Crystal	Symmetry	Case	Theory	Remark	Result
MoO2Cl2 adsorbed on AlN(10-10), with one NH2 on each top Al and one H on each top N	-	coverage 1.08 per nm², intact	r2SCAN+rVV10	-	minimum Mo-N distance between adsorbate Mo and surface N 2.22 angstrom; length of the shortest N-H···O H-bond, measured from the surface H atom to the acceptor 2.09 angstrom; largest change in molybdenum-chlorine bond length on adsorption 0.294 angstrom; largest change in molybdenum-oxygen bond length on adsorption 0.045 angstrom
reaction SiHCl3* → SiHCl2* + Cl* on Si-terminated CoSi2(111) precovered with 2.7 Me-amd per nm²	-	1.49 nm² cell, Me-amd: N,N'-dimethylacetamidinate	harmonic transition-state theory on RPBE//rev-vdW-DF2	the layer has a lower arrangement that the search missed; the barrier may be too low, as DFT didn't follow the whole path; the reactant is unbound in this method, so this means little	log10 kf(200 °C) in s⁻¹ 1.3; log10 kf(300 °C) in s⁻¹ 3.5; log10 kf(400 °C) in s⁻¹ 5.0
an extra S atom in amorphous MoN	-	mean over cells	r2SCAN on a learned potential's geometries	a learned potential made the glass; too high, as those sites weren't relaxed in DFT	median site energy of the other sites relative to the most stable site 4.02 eV
a Ge dangling bond (backed by two Si and one Ge) near the interface of SiO2 on relaxed Si0.5Ge0.5(001)	-	0.9 Å into the Si0.5Ge0.5 from interface 1, total charge 0, reaction: Ge-H + HF → Ge-F + H2	r2SCAN+rVV10 + transition-state theory with a kT/h prefactor	one path at one site in one model; not checked against measurements	lg(kf/s⁻¹), ZPE-corrected, at 125 °C -7.9; lg(kf/s⁻¹), ZPE-corrected, at 400 °C 0.8; log10 k_−1 (k_−1 in s⁻¹, reverse step, ZPE-corrected) at 125 °C 2.3; log10 k_−1 (k_−1 in s⁻¹, reverse step, ZPE-corrected) at 400 °C 6.9
amorphous indium-gallium oxide (3:1 In:Ga)	-	O atom (bonded to 3 In and 1 Ga; 3.88 Å from the defect) at an O vacancy (charge +2; the missing O was bonded to 3 In and 1 Ga; nearest metals In at 2.0 Å, In at 2.0 Å, Ga at 2.2 Å, In at 2.6 Å and Ga at 3.7 Å)	HSE06 on r2SCAN geometries	such values missed their lab check; a learned potential made the glass	nuclear quadrupole coupling constant C_Q of ¹⁷O -1.65 MHz
clean ruthenium (0001) surface	-	ordered monolayer of the sulfonic acid C10H5F17O3S (R-SO3H → RSO3* + ½ H2, R = 1H,1H,2H,2H-perfluorodecyl), grafting density 2.27 molecules/nm², 1 per simulation cell	rev-vdW-DF2	-	number of tail bonds in the gauche conformation 0 per cell; ⟨N_bonds⟩ (molecule–surface) 3 per molecule; average adsorbate–substrate bond length d(O–Ru) 2.23 angstrom
the reaction Rh(EtCp)(chd)* → Rh(cyclo[CH2CHCHCHCHCH])(EtCp)* + H* on Rh(111) precovered with 5.7 NH per nm²	-	1.57 nm² cell, chd: 1,3-cyclohexadiene	RPBE//rev-vdW-DF2	-	ETS relative to the gas-phase reactant 1.90 eV
interstitial F near the interface of amorphous HfO2 on amorphous InGaZn4O7	-	0.4 Å into the amorphous InGaZn4O7 from interface 2, bonded to 2 Hf at charge +1, bonded to 1 Hf at charge -1	DFT (r2SCAN)	one site in one model; a metastable level in HSE06; the glass itself may hold the carrier; includes a wider rearrangement of the stack; the defect moves or rebonds away from this site; not converged with the cell's size; its depth differs with its charge; the same calculation in HSE06 missed its lab check	(0/-1) charge transition level above the VBM of amorphous InGaZn4O7 0.24 eV
alpha-alumina	R-3c, no. 167	aluminum-site rhenium (Re_Al), net spin moment: 1 μB for charge +3, 2 μB for charge +2	hybrid DFT (HSE06)	such barriers missed their lab check, and real ones can be far lower	Marcus hole-capture barrier, q = +2 0.00 eV
pre-reaction complex of the gas-phase protolysis Ta(NH2)I4 + NH3 → Ta(NH2)2I3 + HI	-	S = 0	ωB97M-V//ωB97X-D3(BJ)	not checked against measurements	H − H(separated reactants) at 298 K -103.0 kJ/mol
am-SiO2 with 4.1 F per nm² of surface	-	etch step (*O)SiF3 + F(g) → *O• + SiF4(g) (F• breaking the last Si-O back bond, from the Si side; once the site has reacted with 2 HF), four-coordinate silicon site, initial bond distances 1.56, 1.57 and 1.57 Å to fluorine and 1.60 Å to oxygen, 1.45 nm² cell	rev-vdW-DF2//r2SCAN+rVV10	not checked against measurements; one patch of a glass that a learned potential made; one site of one small amorphous model; the surface is metastable, as it has a lower form	ΔE_ads before reaction (negative if bound) -0.16 eV; overall reaction energy, separated reactants to separated products -0.76 eV; energy of the adsorbed products relative to the separated reactants, before desorption -1.13 eV; desorption energy of the gaseous reaction product 0.37 eV
a free-standing (100) film of 6 cation layers cut from polar orthorhombic (Pca21) ZrO2	-	polar axis c, 1×2 cell, bare, doped with 1 Ti for Zr per 51 Å² cell, dopants in the second cation layer	r2SCAN+rVV10	not checked against measurements; the doped film is only metastable	average bond-vector distortion on doping, cation layer 1 counted from the dopant side 0.21 angstrom; average bond-vector distortion on doping, cation layer 2 counted from the dopant side 0.24 angstrom; average bond-vector distortion on doping, cation layer 3 counted from the dopant side 0.07 angstrom; average bond-vector distortion on doping, cation layer 4 counted from the dopant side 0.04 angstrom; average bond-vector distortion on doping, cation layer 5 counted from the dopant side 0.02 angstrom; average bond-vector distortion on doping, cation layer 6 counted from the dopant side 0.02 angstrom
amorphous indium-gallium oxide (2:1 In:Ga)	-	O atom (bonded to 2 In and 2 Ga; to 1 In and 2 Ga without the defect; 2.36 Å from the defect) at an O vacancy holding one H (charge -1; as H on metal; the missing O was bonded to 3 In and 1 Ga; nearest metals In at 1.9 Å, Ga at 2.1 Å, In at 2.1 Å, In at 2.6 Å and In at 3.3 Å)	DFT (r2SCAN)	not checked against measurements; a learned potential made the glass; the structure isn't a minimum in HSE06; it may ionize in a larger cell; metals trap two of the electrons, and in HSE06 such forms are almost never as stable as charge +1; without the cell's charged background, about 0.2 eV higher per unit of positive charge; with the core hole its sign may differ	initial-state contribution to the O 1s binding energy shift from the average over O atoms in the defect-free film 0.05 eV; initial-state oxygen 1s core-electron binding energy minus that of the same atom without the defect -0.10 eV
bare monoclinic HfO2(001)	-	F atom (bonded to B, and to Hf of the surface; F-B 1.45 Å, F-surface Hf 2.29 Å) of intact adsorbed BF3, coverage 0.95 per nm²	HSE06 ΔSCF on r2SCAN+rVV10 geometries	not checked against measurements; the surface is metastable, as it has a lower form; partly dissociated, with a bond stretched by over 18%; at best metastable, as a reacted form is lower; a bond of the surface opens	EB(F 1s) − EB(F 1s, F bonded to B in BF3 gas) -2.66 eV
amorphous gallium-zinc oxide (2:1 Ga:Zn)	-	Ga atom (bonded to 5 O; 3.30 Å from the defect) at interstitial H (charge -1; as H on metal; nearest metals Zn at 1.7 Å, Ga at 1.7 Å, Ga at 3.2 Å, Ga at 3.3 Å and Ga at 3.4 Å)	HSE06 on r2SCAN geometries	such values missed their lab check; a learned potential made the glass; usually not the lowest form at this charge; includes a lasting rearrangement of the glass	nuclear quadrupole coupling constant C_Q of ⁷¹Ga 15.2 MHz
gaseous InMe2(Me-amd)	-	name: (N,N'-dimethylacetamidinato)dimethylindium	G0W0@ωB97X-D3(BJ)//ωB97X-D3(BJ)	not checked against measurements	electron binding energy of occupied level 14, numbered downward from the highest with degenerate levels taken together 16.2 eV; electron binding energy of occupied level 15, numbered downward from the highest with degenerate levels taken together 17.2 eV; electron binding energy of occupied level 16, numbered downward from the highest with degenerate levels taken together 21.0 eV; electron binding energy of occupied level 17, numbered downward from the highest with degenerate levels taken together 21.1 eV; electron binding energy of occupied level 18, numbered downward from the highest with degenerate levels taken together 22.5 eV; electron binding energy of occupied level 19, numbered downward from the highest with degenerate levels taken together 23.1 eV
H-covered Si(110) (one H on each first-layer Si) after incorporating 3.2 HF units per nm² of surface	-	recoil ejection of SiF3 from the surface, COM kick to SiF3 along the outward normal, E_recoil = 5.712 eV, 1 Si-Si bond to slab, group's Si at depth 0.97 Å from topmost atom, A_cell = 1.25 nm², T = 0 K, one run	r2SCAN molecular dynamics	-	restoring force on SiF3 at 14.8 fs 2.08 eV/Å; restoring force on SiF3 at 31.3 fs 2.27 eV/Å; restoring force on SiF3 at 49.3 fs 1.99 eV/Å; restoring force on SiF3 at 70.3 fs 1.85 eV/Å; restoring force on SiF3 at 97.3 fs 1.06 eV/Å; restoring force on SiF3 at 133.3 fs 0.29 eV/Å
zinc-blende boron phosphide	F-43m, no. 216	boron-site calcium (Ca_B)	G₀W₀@r2SCAN + r2SCAN relaxation energies	not converged with the cell's size; not checked against measurements	transition level ε(+/0) measured from the VBM 1.02 eV; transition level ε(0/-) measured from the VBM 1.61 eV
polar Pca2₁ HfO2 containing Ba on 6.25% of cation sites together with compensating O-site vacancies on 3.12% of O sites	-	polar-phase (001) in-plane lattice, ε∥ = 0%, this phase in its lowest-energy epitaxial orientation, single quasirandom Hf30Ba2O62 supercell	r2SCAN+rVV10	-	volume per cation 33.76 Å3; mean in-plane stress (tensile positive) 0.0 GPa
single adatom of Pt at a step of type A (square microfacet) on Ag(111)	-	-	transition-state theory on r2SCAN+rVV10	this method missed its lab check on barriers; the adatom is metastable, as it's lower once it enters or rearranges the surface	terrace diffusion hop rate per path at 25 °C 2.8e+10 s⁻¹; terrace diffusion hop rate per path at 100 °C 6.2e+10 s⁻¹
Ge(100)-p(2×2) (clean, buckled dimers)	-	C atom (in C4H10AlO; bonded to 3 H and C; one of 2 alike) of the adsorbed product of the step AlMe2(OiPr) → AlMe(OiPr)* + Me*, coverage 0.78 × 10¹⁴ cm⁻²	r2SCAN ΔSCF on r2SCAN+rVV10 geometries	not checked against measurements; the product may have lower forms	C 1s binding energy minus that of C bonded to 3 H and one C in gaseous AlMe2(OiPr) -0.34 eV; initial-state part of the C 1s shift (relative to C bonded to 3 H and C in gaseous AlMe2(OiPr)) 1.23 eV; ΔEFS, final-state contribution to the C 1s BE shift relative to C bonded to 3 H and C in gaseous DMAI -1.57 eV
bare Mo(110)	-	band of the symmetric Mo-O stretch of OH bonded to three Mo (one mode per cell) at the reacting site after the step H2O → OH* + H* (H2O dissociates at a bond to H), 1.1 nm² cell	DFT-PBEsol	such values missed their lab check in r2SCAN+rVV10; the product may have lower forms	harmonic vibrational frequency 454 cm^-1
reaction of [NbO(C3H2O4)(OH)(H2O)2] with C3H4O4 in water to give [NbO(C3H2O4)(C3H3O4)(H2O)2] and H2O	-	ligand, in any protonation state: malonate	ωB97M-V/SMD//B3LYP-D4 with no outer waters	not checked against measurements, and ωB97M-V/SMD's mean absolute error on binding constants is 9.3 log units	log10 equilibrium constant (25 °C) 1.0; ΔrG⦵(25 °C) -5.8 kJ/mol
wurtzite ZnO	P63mc	N on O's site, neutral, 1 unpaired electron, 1e20 defects/cm³, averaged over directions	PBEsol (partly with r2SCAN force constants) + T-matrix and Boltzmann transport	the same calculation in r2SCAN missed its lab check; leaves out scattering by the defect's spin or reorientation; the change in the bonds probably reaches beyond the atoms calculated; sensitive to a small gap between the defect's levels	lattice thermal conductivity at 300 K with defect scattering from the mass difference only 46.4 W/m·K; LTC at 300 K with the defect modelled solely by changes in interatomic force constants 41.5 W/m·K